Computed values

| Compound | Space group | System | Functional | Remark | Result |
|---|---|---|---|---|---|
| Al3Y | P63/mmc, no. 194 | point defect Al_i | DFT (r2SCAN) | this method missed its lab check on diffusion in compounds | in-plane migration energy Em (⊥ c) 0.15 eV; sum of defect formation energy and basal-plane migration barrier, stoichiometric crystal at 300 °C 3.48 eV; migration barrier along c 0.34 eV; activation enthalpy for diffusion parallel to c, ΔHf + ΔHm, at stoichiometry and 300 °C 3.67 eV; c-direction migration barrier Em (reference: lowest metastable intermediate on the path) 0.23 eV |
| ordered Sc0.125Al0.875N | Cm, no. 8 | point defect Sb_Al, ordered alloy, Wyckoff position 2a, coordinated by 4 N at an average distance of 1.91 Å | DD-RSH-CAM | a further charge may be stable | maximum stable charge state 2 e |
| hydroxylated α-Al2O3(0001) with 15.3 bridging OH/nm², after adsorption of 2.9 HCl/nm² | - | 1.37 nm^2 surface supercell | r²SCAN+rVV10 | from a provisional projection | pre-modification mean ICOHP of the back bonds to Al that survive, at surface O that becomes bonded to 1 added H -5.18 eV; ⟨ICOHP⟩ of intact O–Al backbonds, after modification, surface O with 1 added H -3.97 eV |
| AcBbA BcCaB structure of bilayer α-In2Se3 with octahedral sides out and tetrahedral sides in | - | 0.5 GPa pressure applied perpendicular to the layers, first letter is the lowest site, anion sites in capitals | r²SCAN+rVV10 | not checked against measurements; a layer's own planes slip at some shifts, so it may keep its form only by symmetry | VBM vs. upper vacuum level (at 0.30 of Γ→M) -6.714 eV; projected weight of the highest-energy valence band state on layer 1 from the bottom 24 %; projected weight of the highest-energy valence band state on layer 2 from the bottom 76 %; energy of the conduction band bottom at the zone centre with the top-side vacuum level set to zero -5.783 eV; contribution of layer 1 from the bottom to the conduction band minimum 48 %; contribution of layer 2 from the bottom to the conduction band minimum 52 % |
| TiN (100), bare | - | MoCl5 adsorbed on a full inhibitor layer of trimethoxy(phenyl)silane (bound by SiPh(OMe)3 → SiC8H11O2* + CH3O*; 1.1 per nm²), simulation cell cross-section 1.78 nm² | transition-state theory on optB88-vdW//r²SCAN+rVV10 | not checked against measurements; its electronic state is in doubt; with estimated vibrations | Arrhenius activation energy for molecular desorption (400 °C) 6.36 eV; log10(k_des/s⁻¹) for molecular desorption at 250 °C -42.0; log10(k_des/s⁻¹) for molecular desorption at 400 °C -28.3; log10(k_des/s⁻¹) for molecular desorption at 550 °C -19.7 |
| 4H-carborundum | P63mc, no. 186 | Vac_C–P_Si pair, 4H polytype, charge 0, spin 1/2, on the quasi-cubic site of C and the quasi-cubic site of Si, about Cs symmetry, nucleus: Si with 3 C at 1.89 to 1.98 Å, 3.01 Å from the atom with the most spin, mean of 2 alike | r²SCAN on HSE06 geometries | - | spin density integrated over the atom's Voronoi cell 0.091 electrons |
| neutral P atom interacting with a neutral Pt atom in vacuum | - | zero of energy at infinitely separated atoms, lowest electronic state obtained | scalar-relativistic PBE0 | not checked against measurements; lacks spin-orbit coupling, which matters here | E_int at R = 1 Å 123.6 eV; E_int at R = 1.1 Å 75.38 eV; E_int at R = 1.2 Å 45.34 eV; E_int at R = 1.3 Å 26.32 eV; E_int at R = 1.4 Å 14.27 eV; E_int at R = 1.5 Å 6.622 eV |
| tungsten (110) (clean starting surface, added fluorine coverage 7.1 nm⁻²) | - | recoil ejection of F from the surface, 0.85 nm² slab at 0 K, outermost F with 2 bonds to substrate W, launched at 5.525 eV along the outward normal, single run | r²SCAN molecular dynamics | - | surface-normal KE of F (t = 7.43 fs) 4.48 eV; surface-normal KE of F (t = 16.1 fs) 3.01 eV; surface-normal KE of F (t = 24.9 fs) 2.05 eV; surface-normal KE of F (t = 37.89 fs) 1.34 eV; surface-normal KE of F (t = 53.38 fs) 1.04 eV; surface-normal KE of F (t = 67.61 fs) 0.90 eV |